r²SCANh run on WTi15O32 (space group #115) finished: ρ_calc = 4.30 g/cc, energy relative to competing phases = 18 meV per atom
DFT-PBEsol run on Hf2ScN3 (space group #164) finished: ρ_calc = 10.87 g/cc, energy relative to competing phases = 9 meV per atom, density of states at the Fermi energy = 0.25 per eV per atom